DFT results

With PW6B95-D3(BJ)//ωB97X-D3(BJ), we obtain for the encounter complex for gas-phase conversion of AlH(CH3)2 and AlI3 into AlH(CH3)I and Al(CH3)I2 by ligand exchange (multiplicity: singlet) (remark: not checked against measurements) a relative enthalpy ΔH at 298 K (isolated reactants taken as zero) of -143.6 kJ/mol. With ωB97X-D3(BJ), we obtain for gaseous Al(vinyl)Cl⁺ (singlet, cation of: chloro(vinyl)aluminium) a zero-point vibrational energy (ZPVE) of 1.201 eV, a harmonic wavenumber of the lowest-frequency vibration of 88 cm-1 and a highest harmonic frequency ω_max of 3241 cm-1. Calculations on the band of the Ge-H stretch of GeH bonded to Ge and two Si (one mode per cell) at the reacting site after the step SnH4(g) → SnH3* + H* (at the two atoms of one dimer (bare Ge and bare Ge)) on Si(001)-(2×1):H surface (termination intact outside the sites involved) (2.4 nm² surface cell) with rev-vdW-DF2 (remark: not checked against measurements; the product may have lower forms) yield an infrared band strength per cell for out-of-plane polarisation of 22 km/mol. With HSE06 on r²SCAN geometries, we obtain for an In atom (bonded to 6 O at 2.10 to 2.37 Å) in amorphous InGaZnO4 generated with a cooling rate of 3 K/ps (no defects, quench #3) (remark: such values missed their lab check, which had only other elements; a learned potential made the glass) a ¹¹⁵In NQCC (C_Q) of 183 MHz. With r²SCAN+rVV10, we obtain for 1-hexene adsorbed on amorphous Al2O3 with 7.2 OH per nm² (1.11 nm² cell) (remark: one patch of a glass that a learned potential made; the slab has a lower form) a supercell dipole moment change due to adsorption, positive when the positive end points to the vacuum of 0.07 e Å, a vibrational zero-point term in the adsorption energy of 0.02 eV and a harmonic-limit adsorption entropy at 250 °C, 1 bar of -166 J/(mol K). Calculations on an O atom (bonded to 4 In; 3.57 Å from the defect) at an O vacancy holding one H (charge -1; as H on metal; the missing O was bonded to 3 In and 1 Ga; nearest metals Ga at 1.4 Å, In at 2.0 Å, In at 2.5 Å, In at 3.6 Å and Ga at 3.9 Å) in amorphous 3:1:1 indium-gallium-zinc oxide with r2SCAN (remark: such values missed their lab check; a learned potential made the glass; metals trap two of the electrons, and in HSE06 such forms are almost never as stable as charge +1) yield a C_Q(¹⁷O) of -2.14 MHz and an asymmetry ηQ of the quadrupole coupling tensor of 0.87. With LAK on r²SCAN geometries, we obtain for an In atom (bonded to 5 O; to 6 O without the defect; 2.56 Å from the defect) at an O vacancy holding one H (charge -1; as H on metal; the missing O was bonded to 3 In and 1 Ga; nearest metals In at 2.2 Å, In at 2.2 Å, Ga at 2.6 Å, In at 2.9 Å and In at 3.0 Å) in amorphous 4:1:1 indium-gallium-zinc oxide (remark: such values missed their lab check, which had only other elements; a learned potential made the glass; metals trap two of the electrons, and in HSE06 such forms are almost never as stable as charge +1; includes a lasting rearrangement of the glass; the sign means little, as η is near 1) a ¹¹⁵In NQCC (C_Q) of -183 MHz. With r²SCAN+rVV10 on rescaled rev-vdW-DF2 geometries, we obtain for a single In-for-Si substitution 3.0 Å under the mixed Co–Si termination of CoSi(100) (remark: the same calculation in rev-vdW-DF2 missed its lab check on pure metals; the slab may have a lower magnetic state; the clean slab may be magnetic) an energy change on replacing one silicon atom with indium drawn from gaseous InH3 less 3/2 H2, the removed atom going to solid silicon of 0.67 eV. With r2SCAN, we obtain for substitutional P on the O site (PO) in monoclinic hafnia (3-coordinate O site, mean O–Hf bond length 2.08 Å, spin-only moments 0 μB (charge +3) and 1 μB (charge +2), charge +3 in a higher-lying local minimum) (remark: it has rearranged away from the named sites; one charge is never the lowest (negative U); the host also self-traps holes; such energies were too low in their lab check) a vertical emission energy for recombination of a valence band hole with the defect in charge state +2 of 0.33 eV and a vertical hole photoionization energy of the defect in charge state +3 of 3.65 eV. With RPBE, we obtain for interstitial oxygen at the asymmetric Σ27 grain boundary (1 -4 1)/(-11 -4 5) in body-centred cubic molybdenum (35.4° misorientation) (stability rank 3 (of 87 sites, from the most stable down) by ML interatomic potential, 0.79 solute atoms per nm² of area) (remark: not checked against measurements) a solute segregation energy with respect to the most stable solute site in bulk Mo (negative for attraction) of -2.36 eV. With CCSD(T)//ωB97X-D3(BJ), we obtain for the gas-phase ion-pair formation e⁻ + B(PH3) → B⁻ + PH3⁺ + e⁻ (remark: not checked against measurements; a ground state's spin is unsure) a thermochemical reaction threshold ΔE(0 K) of 9.93 eV. Calculations on a Ga atom (bonded to 5 O; to 6 O without the defect; 2.15 Å from the defect) at an O vacancy (charge +2; the missing O was bonded to 2 In, 1 Ga and 1 Zn; nearest metals In at 2.1 Å, Ga at 2.2 Å, Zn at 2.5 Å, Zn at 3.6 Å and In at 3.6 Å) in amorphous 1:3:2 indium-gallium-zinc oxide with r2SCAN (remark: such values missed their lab check; a learned potential made the glass) yield a ⁷¹Ga C_Q of 26.0 MHz and an asymmetry ηQ of the quadrupole coupling tensor of 0.21. With r²SCAN+rVV10, we obtain for the reaction C5H13O2Si* + H2 → C5H14O2Si + H* at a full inhibitor layer of trimethoxy(propyl)silane (bound by Si(nPr)(OMe)3 → SiC5H13O2* + CH2O* + ½ H2; 2.0 per nm²) on W(110) (clean surface) (surface cell area 1.48 nm²) (remark: the reference surface relaxed to a lower form) a partial charge of the reacting Si atom at the transition state from Bader analysis of 2.21 e. With r²SCAN+rVV10, we obtain for a top Zr atom (originally bonded to 6 F) carrying 1 THF on β-ZrF4(100) (1.54 nm² cell) a q_Bader(Zr) of 2.88 e, a total ligand charge by Bader partitioning of 0.14 e, an outward movement of the Zr atom of 0.08 angstrom, a shortest surface bond of the Zr atom of 2.08 angstrom and a no. of Zr-surface bonds left of 5. Calculations on the reaction RuCp2 → C10H9Ru* + H* (by C-H scission; RuCp2 = bis(cyclopentadienyl)ruthenium) at a full inhibitor layer of ethanol (bound by EtOH → C2H5O* + ½ H2; 4.7 per nm²) on Cu(111) (clean surface) (A = 1.48 nm², P = 10 Pa) with transition-state theory on optB88-vdW//r²SCAN+rVV10 (remark: not checked against measurements; an unconfirmed saddle; the inhibitors move aside, over an unknown barrier; with estimated vibrations) yield an activation energy for reaction out of the adsorbed state from the Arrhenius equation at 250 °C of 1.70 eV, a log k (base 10, k in s⁻¹) for the surface reaction from the adsorbed state at 250 °C of -3.7, a base-10 logarithm of the reverse rate coefficient in s⁻¹ at 250 °C of 8.6 and a log10 γ (γ = reaction probability per collision) at 250 °C of -14.2. Calculations on an O atom (bonded to 2 In and 1 Zn; to 3 In and 1 Zn without the defect; 1.49 Å from the defect) at an O vacancy holding two H (charge +2; as one H on metal and a hydroxyl; the missing O was bonded to 3 In and 1 Zn; nearest metals In at 1.9 Å, In at 2.3 Å, Zn at 2.6 Å, In at 2.8 Å and In at 3.4 Å) in amorphous In-Ga-Zn oxide (In:Ga:Zn = 10:1:1) with HSE06 on r²SCAN geometries (remark: such values missed their lab check; a learned potential made the glass) yield a C_Q(¹⁷O) of 2.86 MHz.